DFT results

With LDA, we obtain for Pb₃CdSn₂Te₆ (Amm2) (remark: doubtful: it includes the strain energy of another functional's geometry) an E_form of -0.28 eV/atom. Calculations on HfTiRuZn (I4/mmm) with HSE06 yield an E_form of -0.53 eV/atom. Calculations on La₂Y₂GePTe₂ (P2/m) with PBEsol yield an E_form of -1.43 eV/atom. Calculations on LuSeCl (F4̄3m) with PBEsol yield an E_form of -1.82 eV/atom. With PBEsol, we obtain for Na2CdSnSe3S (P1) an E_form of -0.72 eV/atom. With r²SCAN, we obtain for SrPt₃Tl₂ (P6/mmm) an E_form of -0.42 eV/atom. Calculations on FeB-type hafnium monosilicide (Pnma) with r2SCAN-L (remark: doubtful: it includes the strain energy of another functional's geometry) yield an E_form of -0.75 eV/atom. In experiments on it, the formation enthalpy is -34 kcal/mol (298 K, listed as formation energy). With RPA@r2SCAN, we obtain for W₂Co (I4/mcm) an E_form of 0.10 eV/atom. Calculations on SrMgPt₂Si₂ (P3̄m1) with BLYP+SOC (remark: doubtful: it includes the strain energy of another functional's geometry) yield an E_form of -0.80 eV/atom. With PBEsol, we obtain for NbV₃C₄ (Pmmm) an E_form of -0.51 eV/atom. Calculations on NbAgCu₄ (F4̄3m) with LDA yield an E_form of 0.07 eV/atom. With LDA, we obtain for Al6SbAsTe4 (C2/m) (remark: doubtful: it includes the strain energy of another functional's geometry) an E_form of -0.23 eV/atom. With PET-OMat-S (machine-learned potential), we obtain for Li₂Ba₂ZrS₅ (C2/m) an E_form of -1.75 eV/atom. With HSE06, we obtain for PbHg₄Te₃Se₂ (C2/m) an E_form of -0.15 eV/atom. With PBEsol+SOC, we obtain for MoIr (P4/mmm) an E_form of -0.30 eV/atom. Calculations on Zr₃PdPtNiAl₃ (P6̄) with HSE06 (remark: doubtful: it includes the strain energy of another functional's geometry) yield an E_form of -0.94 eV/atom.